First-principles data

| Crystal | Space group | Case | Theory | Remark | Result |
|---|---|---|---|---|---|
| ferroelectric orthorhombic HfO2 | - | Sc-F pair (ScHf–FO), charge +1, spin 1/2, on the O site with 3 Hf at a mean 2.10 Å, about C1 symmetry, nucleus: Sc with 6 O at 2.08 to 2.27 Å and 1 F at 2.15 Å, part of the defect, 2.27 Å from the atom with the most spin | r²SCAN on HSE06 geometries | not checked against measurements; a lower, rearranged state exists; the electron may be partly the host's own | ⁴⁵Sc quadrupolar coupling constant CQ 17.5 MHz |
| α-quartz SiO2 | P3221 | Mg on Si's site next to S on O's site, in its lowest form at each charge | DD-r²SCAN | not checked against measurements | ε(-1/-2) − Ev 6.17 eV; linear pressure coefficient of ε(-1/-2) − E_VBM 61 meV/GPa; pressure derivative of the (-1/-2) level depth below the conduction-band minimum 68 meV/GPa |
| Pd at the (21-31) twin boundary in hcp Ru | - | one solute per 0.93 nm² of boundary area | DFT-PBEsol | only its sign in r2SCAN was checked against measurements | Rice-Wang change in work of separation per solute atom, solute at its most stable site on either fracture surface (negative if embrittling) -0.93 eV |
| theta-Al2O3 | - | H-Hf pair (H_i–Hf_Al), charge +1, spin 1/2, on the Al site with 6 O at a mean 1.93 Å, about Cs symmetry, nucleus: Al with 6 O at 1.88 to 2.00 Å, 4.75 Å from the atom with the most spin | PBEsol on HSE06 geometries | this charge is never the stable one | quadrupole coupling constant CQ(²⁷Al) 3.47 MHz; Voronoi spin population of the atom 0.006 electrons |
| clean, 2×1-reconstructed (001) face of silicon | - | band of the bend of SiH bonded to three Si (2 modes per cell) at the reacting site after the step Si2H6(g) → Si2H5* + H* (at the two atoms of one dimer (bare Si and bare Si)), in-plane cell area of 2.4 nm² | r²SCAN+rVV10 | not checked against measurements; the product may have lower forms | integrated IR absorption intensity per cell, polarised along the surface normal 0.2 km/mol |
| AlN | P63mc, No. 186 | Ge_Al at an a-type edge threading dislocation, Burgers vector 1/3⟨11-20⟩, line along [0001], glide plane (1-100), core structure: 4 ring, one defect per 10.0 Å of line | DFT-r2SCAN | this method missed its lab check in Si; the clean core has a lower form, which was corrected for; the core shifts or is rebuilt, so it depends on the defects' spacing | segregation energy from the bulk (charge state +1) to the dislocation core (charge state -1), Fermi level at mid-gap, sign chosen so that positive means attraction 1.32 eV; binding energy to the dislocation in charge state +1 (positive = attractive) 0.30 eV; binding energy to the dislocation in charge state 0 (positive = attractive) 3.01 eV; binding energy to the dislocation in charge state -1 (positive = attractive) 4.72 eV |
| the aqueous reaction H2O2 + Ge(OH)2(GeH3)(OGeH3) → Ge(OH)2(OOH)(GeH3) + GeH3(OH) | - | undissociated molecules at 1 mol/L in pure water, no explicit solvent | DLPNO-CCSD(T)/CBS//B3LYP-D4 plus ωB97M-V/SMD solvation | checked against only a few measurements | free energy of reaction ΔGr (T = 25 °C) 9.6 kJ mol⁻¹ |
| Ti2AlN | P63/mmc, No. 194 | boron trapped by the nitrogen vacancy, B coordinated by 6 Ti | r²SCAN+rVV10 on rescaled r²SCAN geometries | not checked against measurements | Eb of interstitial B to the vacancy (no ZPE, Eb > 0 for attraction) 2.81 eV; Eb(B–vacancy) for interstitial B (positive = bound, incl. r²SCAN ZPE) 2.77 eV |